Calculated properties

With r²SCAN, we obtain for Hf6 Mn1 Pt2 in Amm2 a N_5d(E_F) of Hf in states/(eV·Hf atom) of 1.03, a N_3d(E_F) of Mn in states/(eV·Mn atom) of 0.74 and a N_5d(E_F) of Pt in states/(eV·Pt atom) of 0.22. Calculations on La2 Rh3 Si5 in Ibam with r²SCAN yield a N_5d(E_F) of La in states/(eV·La atom) of 0.53, a N_4f(E_F) of La in states/(eV·La atom) of 0.085, a N_4d(E_F) of Rh in states/(eV·Rh atom) of 0.52 and a N_3p(E_F) of Si in states/(eV·Si atom) of 0.32. Calculations on As1 Au1 Ge1 Sn1 in R3m with r2SCAN+rVV10 yield a N_4p(E_F) of As in states/(eV·As atom) of 0.11. Calculations on Bi4 Ca1 Ti3 in Fmmm with r²SCAN yield a N_3d(E_F) of Ca in states/(eV·Ca atom) of 0.099, a N_3d(E_F) of Ti in states/(eV·Ti atom) of 0.66, a N_6s(E_F) of Bi in states/(eV·Bi atom) of 0.005 and a N_6p(E_F) of Bi in states/(eV·Bi atom) of 0.13. With r²SCAN, we obtain for Co3 Ge2 In1 in P6/mmm a N_3d(E_F) of Co in states/(eV·Co atom) of 0.45, a N_5s(E_F) of In in states/(eV·In atom) of 0.039, a N_5p(E_F) of In in states/(eV·In atom) of 0.093, a N_4s(E_F) of Ge in states/(eV·Ge atom) of 0.013 and a N_4p(E_F) of Ge in states/(eV·Ge atom) of 0.19. Calculations on V2PtGa in P4/mmm with r²SCAN yield a N_3d(E_F) of V in states/(eV·V atom) of 1.00, a N_5d(E_F) of Pt in states/(eV·Pt atom) of 0.46, a N_4s(E_F) of Ga in states/(eV·Ga atom) of 0.038 and a N_4p(E_F) of Ga in states/(eV·Ga atom) of 0.23. With r²SCAN, we obtain for Mo2RhIr5 in Amm2 a N_4d(E_F) of Mo in states/(eV·Mo atom) of 0.67, a N_4d(E_F) of Rh in states/(eV·Rh atom) of 0.60 and a N_5d(E_F) of Ir in states/(eV·Ir atom) of 0.48. Calculations on Ta4MnSi3 in I4/mcm with r²SCAN yield a N_5d(E_F) of Ta in states/(eV·Ta atom) of 0.39, a N_3d(E_F) of Mn in states/(eV·Mn atom) of 0.43 and a N_3p(E_F) of Si in states/(eV·Si atom) of 0.079. With r²SCAN, we obtain for Ca1 Zn2 in Fd-3m a N_3d(E_F) of Ca in states/(eV·Ca atom) of 0.72 and a N_3d(E_F) of Zn in states/(eV·Zn atom) of 0.008. With r²SCAN, we obtain for ordered Mg0.5Zn2.5Pt in Immm a N_5d(E_F) of Pt in states/(eV·Pt atom) of 0.18 and a N_3d(E_F) of Zn in states/(eV·Zn atom) of 0.007. With r²SCAN, we obtain for Rh1 Y1 Zr1 in Pnma a N_4d(E_F) of Y in states/(eV·Y atom) of 0.79, a N_4d(E_F) of Zr in states/(eV·Zr atom) of 1.08 and a N_4d(E_F) of Rh in states/(eV·Rh atom) of 0.26. With r²SCAN, we obtain for Mg1 N1 Sc1 Zr2 in P4/mmm a N_3d(E_F) of Sc in states/(eV·Sc atom) of 0.54, a N_4d(E_F) of Zr in states/(eV·Zr atom) of 0.74 and a N_2p(E_F) of N in states/(eV·N atom) of 0.042. Calculations on Cu1 Pt6 Y1 in P4/mmm with r²SCAN yield a N_4d(E_F) of Y in states/(eV·Y atom) of 0.44, a N_5d(E_F) of Pt in states/(eV·Pt atom) of 1.00 and a N_3d(E_F) of Cu in states/(eV·Cu atom) of 0.37. Calculations on CaYRhGe2 in C2/m with r²SCAN yield a N_3d(E_F) of Ca in states/(eV·Ca atom) of 0.27, a N_4d(E_F) of Y in states/(eV·Y atom) of 0.54, a N_4d(E_F) of Rh in states/(eV·Rh atom) of 0.47, a N_4s(E_F) of Ge in states/(eV·Ge atom) of 0.016 and a N_4p(E_F) of Ge in states/(eV·Ge atom) of 0.29. With r²SCAN, we obtain for Bi2 Mg1 Rh2 in Pmmn a N_4d(E_F) of Rh in states/(eV·Rh atom) of 0.58, a N_6s(E_F) of Bi in states/(eV·Bi atom) of 0.058 and a N_6p(E_F) of Bi in states/(eV·Bi atom) of 0.36. Calculations on Ga3 Mg4 Ni2 in C2/m with r²SCAN yield a N_3d(E_F) of Ni in states/(eV·Ni atom) of 0.36, a N_4s(E_F) of Ga in states/(eV·Ga atom) of 0.041 and a N_4p(E_F) of Ga in states/(eV·Ga atom) of 0.39. Calculations on MoNi2Rh in Pmmn with r²SCAN yield a N_4d(E_F) of Mo in states/(eV·Mo atom) of 1.10, a N_3d(E_F) of Ni in states/(eV·Ni atom) of 0.75 and a N_4d(E_F) of Rh in states/(eV·Rh atom) of 0.69. Calculations on Li5 O6 Ru1 in C2/m with r²SCAN yield a N_4d(E_F) of Ru in states/(eV·Ru atom) of 1.41 and a N_2p(E_F) of O in states/(eV·O atom) of 0.36. Calculations on CaCu5-type LaNi5 with r²SCAN yield a N_5d(E_F) of La in states/(eV·La atom) of 0.24, a N_4f(E_F) of La in states/(eV·La atom) of 0.044 and a N_3d(E_F) of Ni in states/(eV·Ni atom) of 0.67. Calculations on Ag3 Cr1 F7 in Cmmm with r2SCAN+U yield a N_4d(E_F) of Ag in states/(eV·Ag atom) of 0.98, a N_3d(E_F) of Cr in states/(eV·Cr atom) of 0.16 and a N_2p(E_F) of F in states/(eV·F atom) of 0.18. With r2SCAN+U, we obtain for Ca2 Mn2 O5 in Ima2 a N_3d(E_F) of Ca in states/(eV·Ca atom) of 0.018, a N_3d(E_F) of Mn in states/(eV·Mn atom) of 0.48 and a N_2p(E_F) of O in states/(eV·O atom) of 0.19. Calculations on Al2 Ni6 Y3 in Im-3m with r²SCAN yield a N_4d(E_F) of Y in states/(eV·Y atom) of 0.64, a N_3d(E_F) of Ni in states/(eV·Ni atom) of 0.35 and a N_3p(E_F) of Al in states/(eV·Al atom) of 0.55. With r²SCAN, we obtain for Mo4Al in I4/m a N_4d(E_F) of Mo in states/(eV·Mo atom) of 0.56 and a N_3p(E_F) of Al in states/(eV·Al atom) of 0.19. With r²SCAN, we obtain for Nb2Co3Ge in P63/mmc a N_4d(E_F) of Nb in states/(eV·Nb atom) of 0.73, a N_3d(E_F) of Co in states/(eV·Co atom) of 0.61, a N_4s(E_F) of Ge in states/(eV·Ge atom) of 0.009 and a N_4p(E_F) of Ge in states/(eV·Ge atom) of 0.13. Calculations on Cu1 P3 Pt4 Sr2 in P-4m2 with r²SCAN yield a N_4d(E_F) of Sr in states/(eV·Sr atom) of 0.29, a N_5d(E_F) of Pt in states/(eV·Pt atom) of 0.38, a N_3d(E_F) of Cu in states/(eV·Cu atom) of 0.13 and a N_3p(E_F) of P in states/(eV·P atom) of 0.39. With r2SCAN+rVV10, we obtain for Ag3 Se8 Sn1 Y3 in R-3m a N_4d(E_F) of Ag in states/(eV·Ag atom) of 0.045, a N_4d(E_F) of Y in states/(eV·Y atom) of 0.012, a N_5s(E_F) of Sn in states/(eV·Sn atom) of 0.018, a N_5p(E_F) of Sn in states/(eV·Sn atom) of 0.001 and a N_4p(E_F) of Se in states/(eV·Se atom) of 0.064. Calculations on Ga2 In1 Mg1 in P4/mmm with r²SCAN yield a N_5s(E_F) of In in states/(eV·In atom) of 0.11, a N_5p(E_F) of In in states/(eV·In atom) of 0.26, a N_4s(E_F) of Ga in states/(eV·Ga atom) of 0.12 and a N_4p(E_F) of Ga in states/(eV·Ga atom) of 0.31. With r²SCAN, we obtain for Ca2 Pt3 Ru1 Si4 in P-4m2 a N_3d(E_F) of Ca in states/(eV·Ca atom) of 0.39, a N_4d(E_F) of Ru in states/(eV·Ru atom) of 0.50, a N_5d(E_F) of Pt in states/(eV·Pt atom) of 0.21 and a N_3p(E_F) of Si in states/(eV·Si atom) of 0.36. Calculations on W2NiPt8 in C2/m with r²SCAN yield a N_5d(E_F) of W in states/(eV·W atom) of 1.05, a N_3d(E_F) of Ni in states/(eV·Ni atom) of 1.17 and a N_5d(E_F) of Pt in states/(eV·Pt atom) of 0.65. With r²SCAN, we obtain for Co2 Pt1 Sc5 in I4/mcm a N_3d(E_F) of Sc in states/(eV·Sc atom) of 0.73, a N_3d(E_F) of Co in states/(eV·Co atom) of 0.48 and a N_5d(E_F) of Pt in states/(eV·Pt atom) of 0.091. Calculations on Al1 Pt6 Sc5 in Immm with r²SCAN yield a N_3d(E_F) of Sc in states/(eV·Sc atom) of 0.47, a N_5d(E_F) of Pt in states/(eV·Pt atom) of 0.25 and a N_3p(E_F) of Al in states/(eV·Al atom) of 0.38. With r²SCAN, we obtain for Ca2MgIr3Si4 in P-4m2 a N_3d(E_F) of Ca in states/(eV·Ca atom) of 0.44, a N_5d(E_F) of Ir in states/(eV·Ir atom) of 0.55 and a N_3p(E_F) of Si in states/(eV·Si atom) of 0.49.